Computed values

Task: estimate the r2SCAN result for an O atom (bonded to 1 Ga and 3 Zn; 2.79 Å from the defect) at an O vacancy holding one H (charge +1; as H on metal; the missing O was bonded to 2 Ga and 1 Zn; nearest metals Ga at 1.8 Å, Ga at 2.0 Å, Zn at 2.7 Å, Zn at 2.9 Å and Zn at 3.2 Å) in amorphous InGaZnO4 (cooled at 3 K/ps) (remark: not checked against measurements; a learned potential made the glass; without the cell's charged background, about 0.2 eV higher per unit of positive charge; with the core hole its sign may differ).
Answer: initial-state O 1s binding-energy shift (relative to its element's mean in the defect-free film) -0.02 eV and initial-state O 1s binding-energy shift (relative to the same atom without the defect) -0.33 eV

Task: estimate the RPBE ΔSCF on r²SCAN+rVV10 geometries result for a surface Rh atom (bonded to H and 9 Rh; level with the adsorbate-free surface's top heavy atom; one of 6 alike) beside reacted AsH3 (split into As (on Rh) and 3 × H (on Rh)) on clean Rh(111) (surface coverage 1.01 nm⁻²) (remark: its lab check passed, but had no case like this; other products may be lower).
Answer: core-level Rh 3d5/2 binding energy (from the Fermi level, calibrated to one measured line) 306.83 eV and core-level Rh 3d5/2 binding-energy shift (relative to the substrate's own line) -0.39 eV

Q: What does r²SCAN ΔSCF on r²SCAN+rVV10 geometries give for a surface O atom (bonded to 3 Ti, and to Al of the adsorbate; level with the adsorbate-free surface's top heavy atom) beside reacted AlMe2(OiPr) (turned into C5H14AlO (with H from the slab, on O)) on O-terminated TiN(111) (1 ML of O on the sites of the next N layer, with H on one third of the O atoms) (surface coverage 1.08 nm⁻²) (remark: its lab check passed, but had no case like this; an idealized termination; other products may be lower)?
A: The core-level O 1s binding energy (from the Fermi level, calibrated to one measured line) is 531.20 eV.

Q: What does r²SCAN+rVV10//rev-vdW-DF2 give for the reaction Ru(C6H6)* + O* → Ru(cyclo[CCHCHCHCHCH])* + OH* on Ru(0001) (remark: this method puts whole depositions too far uphill)?
A: The reaction energy (each species adsorbed separately) is 0.47 eV.

Q: What does LDA give for La/Sc co-doped Hf0.5Zr0.5O2 (6.25/6.25 cat.%, antipolar o-phase, Pbca) with 3.12% of its O sites vacant for charge balance (0 GPa, Hf14Zr14La2Sc2O62 quasirandom supercell, single configuration) (remark: not checked against measurements; the polar phase is strongly distorted)?
A: The energy relative to the polar Pca21 phase is -0.4 meV per formula unit.

Q: What does PBEsol give for NiAl (CsCl prototype), Σ5 (310)[001] symmetric tilt GB, Sn on Al site (1 solute atom per 0.78 nm²) (remark: not checked against measurements)?
A: The Rice-Wang change in the work of separation per solute atom (negative if embrittling) (solute left where the cleavage finds it) is -0.42 eV.

Q: What does CCSD(T)//ωB97X-D3(BJ) give for the gas-phase ion-pair formation e⁻ + SiH2(NMe2) → SiH2⁻ + NMe2⁺ + e⁻ (remark: not checked against measurements; a ground state's spin is unsure; the ion is taken intact, though it has a lower isomer)?
A: The thermochemical threshold energy at 0 K is 10.85 eV.

Q: What does LAK + defect scattering theory give for the silicon self-interstitial in TiSi2 in Fddd (axes labelled so that c > b > a) (remark: not checked against measurements; a host atom left its site as it relaxed; another form has nearly the same energy)?
A: The residual resistivity in the dilute limit (averaged over directions) is 8.90 μΩ cm per at.%.

Task: estimate the scalar-relativistic CCSD(T) result for a free pair of neutral nitrogen and krypton atoms (lowest electronic state found, classical scattering, repulsive part of the potential, vs. center-of-mass energy) (remark: not checked against measurements; less sure, as one determinant describes the pair poorly).
Answer: momentum-transfer cross section (at 1000 eV) 0.688 Å² and momentum-transfer cross section (at 3000 eV) 0.300 Å²

Q: What does ωB97M-V//r²SCAN+rVV10 give for the reaction O-[C4H12NSi]* + HfCpCl3 → O-Hf(C5H5)Cl2* + [C4H12NSi]Cl (HfCpCl3 = trichloro(cyclopentadienyl)hafnium) at a full inhibitor layer of bis(dimethylamino)dimethylsilane (bound by SiMe2(NMe2)2 + H* → SiC4H12N* + C2H7N; 2.1 per nm²) on amorphous SiO2 with 4.1 OH/nm² (surface cell area 1.45 nm²) (remark: not checked against measurements; one patch of a glass that a learned potential made; the slab has a lower form)?
A: The transition-state energy (relative to the separated reactants) is 1.21 eV, the activation barrier (from the adsorbed state) is 2.08 eV, the reaction energy (from the separated reactants to the adsorbed products) is 0.57 eV and the reaction energy (from the separated reactants to the separated products) is 0.14 eV.

Task: estimate the r²SCAN+rVV10 result for the etch step (*Si)GeHF2 + HF(g) → *SiH + GeHF3(g) (HF breaking the last Ge-Si back bond) on Si(111) with a monolayer of H (one on each outermost Si atom) (cell area 1.15 nm²).
Answer: Ge-F distance at the transition state (a bond that the reaction forms) 1.99 Å, Si-H distance at the transition state (a bond that the reaction forms) 1.74 Å, F-H distance at the transition state (a bond that the reaction breaks) 1.33 Å, Ge-Si distance at the transition state (a bond that the reaction breaks) 2.70 Å and lower bound on the transition state's imaginary frequency 968 cm-1

Q: What does ωB97X-D3(BJ) give for gaseous GaMe(dmae)⁻ (singlet, anion of: (2-dimethylaminoethoxo)(methyl)gallium)?
A: The Ga-C distance (center to ligand) is 2.116 Å, the Ga-O distance is 1.975 Å, the Ga-N distance is 2.685 Å, the C-Ga-N angle is 89 degrees, the C-Ga-O angle is 98 degrees and the N-Ga-O angle is 75 degrees.

Q: What does ωB97M-V//ωB97X-D3(BJ) give for gaseous GaI3 (name: gallium triiodide)?
A: The vertical ionization energy is 9.67 eV.

Q: What does rev-vdW-DF2 give for SiCl4 adsorbed on Si-terminated tetragonal WSi2(112) (remark: this method missed its lab check on binding energies)?
A: The harmonic free energy of adsorption at 10 Pa (200 °C) is 0.76 eV, the harmonic free energy of adsorption at 10 Pa (300 °C) is 0.99 eV and the harmonic free energy of adsorption at 10 Pa (400 °C) is 1.22 eV.

Task: estimate the ωB97M-V/SMD//B3LYP-D4 result for Nb–N bond breaking by HF2⁻(aq) in the NbO(OH)2-NHNbO(OH)2 cluster model of an oxidized Nb nitride surface (3 added explicit waters, c(etchant) = 1 mol/L, via initial addition of the new group to the metal) (remark: this method missed its lab check; no saddle was found, so a constrained structure stands in for it; includes the metal's uptake of water; the metal may hold too few waters; forms with a further bridge, which can be much lower, were left out).
Answer: Gibbs energy of the third transition state relative to the separated reactants (Nb-N breaks, 25 °C) -77.1 kJ/mol

Task: estimate the r²SCAN+rVV10 result for Si0.5Ge0.5(100)(2×1) with one Cl per dimer atom, after Cl-to-F exchange of 1.6 Cl/nm² (1.23 nm² supercell) (remark: one random arrangement of the alloy).
Answer: mean Bader charge (added F bonded to 1 Si) -0.87 e and mean F-Si bond length (added F bonded to 1 Si) 1.595 Å